- Al2PAs (space group Pmc21), +1% uniaxial strain along [100]: DFT-PBEsol (remark: without LO-TO splitting) highest phonon wavenumber at q = 0 (without LO–TO splitting) 421 1/cm